Calculated properties

Q: What does PET-OMAD-S (machine-learned potential) give for Sr6RhSb2 (P-62m)?
A: The polycrystalline shear modulus in the Voigt-Reuss-Hill approximation is 18.55 GPa, the polycrystalline Young's modulus (Hill) is 46.57 GPa, the elastic stiffness coefficient c11 is 54.46 GPa, the elastic stiffness coefficient c12 is 20.25 GPa, the elastic stiffness coefficient c13 is 21.07 GPa and the elastic stiffness coefficient c33 is 51.44 GPa.

Experiment gives Sb2Se3 (orthorhombic, Pnma) a density of 5.81 g/cm³ (298 K).
Task: estimate the HSE06+D3 result for Sb2Se3 (antimony selenide) (P-3m1).
Answer: lattice parameter along the a axis 4.002 Å, c-axis lattice parameter 9.971 Å, mass density 5.770 g/cm³, nearest-neighbor distance averaged over all atoms 2.812 Å and average distance between Sb and its 6 nearest neighbours 2.873 Å

Q: What does GAM give for a film with its surfaces parallel to the (101) planes of Sc5Cu4Al (~13 Å thick ({510} of the parent cubic lattice), outermost Cu replaced by Au)?
A: The net spin moment is 0.03 Bohr magnetons per atom.

Task: estimate the PBEsol result for Ti4VO8 (C2/m).
Answer: DOS near EF (about ±0.4 eV) 0.441 states/eV per atom, spin polarisation near the Fermi level 23.72 % and max. atomic spin moment ms 1.035 Bohr magnetons

Q: What does HSE06 give for Cr2MoS2Se4 (P3m1) (remark: doubtful: a missing or small moment may come from starting with too little spin, or none)?
A: The calculated band-gap energy is 1.02 eV.

Q: What does HSE06 give for a neutral Cu interstitial in Ba2Sr2Cu (P4/mmm) (30-atom cell)?
A: The DOS near EF (about ±0.4 eV) is 0.870 states/eV per atom.

Task: estimate the r²SCAN result for a (010)-oriented Sr2Ir2CuSi3 surface (Amm2) (4.2 Å thick film).
Answer: surface energy per unit area 1.31 J m⁻²

Q: What does rev-vdW-DF2 give for a sheet of Hf3SnS8 (P2/m) (2 layers)?
A: The conduction band minimum below the vacuum level is 5.86 eV.

Q: What does r²SCAN give for Cs2TeI4 (I4/mmm)?
A: The mh* (harmonic average over directions) is 4.454 mₑ.

Task: estimate the LAK result for the (110) surface of Al2CO (I-42d) (9.4 Å film).
Answer: conduction band minimum below the vacuum level 3.46 eV

Task: estimate the PBEsol result for K2OsBr6 (potassium hexabromoosmate) (C2/m).
Answer: net spin moment 0.22 Bohr magnetons per atom

Q: What does HSE06 give for the (110) surface of VWGe4 (P4/mmm) (4.6 Å film) (remark: doubtful)?
A: The DOS near EF (about ±0.2 eV) is 0.446 states/eV per atom.

Task: estimate the r²SCAN+rVV10 result for a (11-20)-oriented CoCu2 surface (P-6m2) (7.4 Å thick film).
Answer: work function Φ 4.52 eV

Q: What does PBEsol give for UV2O6 (P-31m) (remark: doubtful)?
A: The DOS near EF (about ±0.2 eV) is 0.850 states/eV per atom and the spin polarisation near the Fermi level is 99.53 %.

Q: What does HSE06 give for In3GaSbAs3 (Pm) (remark: doubtful: the cell and its end members may not have kept one structure)?
A: The alloy formation enthalpy from the Amm2 parent compounds In3GaAs4 and In3GaSb4 is 25.48 meV/atom.

Q: What does r²SCAN+rVV10 give for a Sb atom occupying a Se lattice site in Mo2SSeTe2 (P1) (1 out of 6)?
A: The lattice parameter along the a axis is 3.408 Å, the unit-cell edge length b is 5.884 Å, the c-axis lattice parameter is 7.116 Å, the ⟨dNN⟩ (dopant site, 3-fold coordination) is 2.742 Å and the relative change in volume per atom is 0.022 %.